Compound & Space group & Case & Method & Remark & Result \\
\hline
tetragonal C3Si & #115 & +2% (001) biaxial strain, out-of-plane dimension fixed & RPBE & - & calculated smallest direct gap 1.786 eV \\
orthorhombic Cu2AuAg & #25 & (001) plane strained biaxially by -1% & PET-MAD-S 1.6 (machine-learned potential) & - & volume 15 Å³/atom \\
tetragonal PdCoB2 & #119 & - & PET-OMat-S (machine-learned potential) & - & elastic constant C44 94.58 GPa; Poisson's ratio (Hill average) 0.357; longitudinal speed of sound in a polycrystal 6.280 km/s; transverse speed of sound in a polycrystal 2.958 km/s; elastic Debye temperature 472.7 K \\
monoclinic Sn4S3Se5 & #8 & +2% (100) biaxial strain, out-of-plane dimension fixed & DFT (LDA) & - & energy relative to the unstrained cell 8.707 meV/atom; mean in-plane stress, positive in tension 2.828 GPa \\
WSSe & - & sheet, in-plane εxx = εyy = +2% & GFN1-xTB (tight binding) & - & calculated band gap 1.7 eV \\
orthorhombic perovskite MgGeO3 & - & uniaxially strained by +3% along [001] & DFT-PBEsol & - & mean electron mass 0.37 m_e \\
In6SSe2Te6 & - & sheet & DFT-PBE & doubtful & work function 5.3 eV \\
orthorhombic NiCoPt2 & #65 & - & DFT-PBEsol & - & density of states within about 0.2 eV of the Fermi level 1.256 states/eV per atom; mean Fermi velocity 3.021 10⁵ m/s; spin polarisation near the Fermi level -58.89 %; largest spin moment on one atom 1.863 μB \\
K3SbO3 & I-43m & - & DFT-PBEsol & - & density 3.211 g/cm³; mean distance to the nearest neighbour 2.267 Å; lattice constant a 10.59 Å; mean distance from the K site to its 5 nearest neighbours 2.748 Å \\
CuPt-ordered Ga2PAs & #160 & - & PBE+D4 & - & volume 22 Å³/atom \\
trigonal WMo3S4Se4 & #156 & (0001) plane strained biaxially by -2% & r2SCAN+D3(BJ) & - & volume 19 Å³/atom \\
cubic MgSr2TeO6 & #225 & same cell size and shape as MgBa2TeO6 & LAK & - & mean electron mass 0.36 m_e \\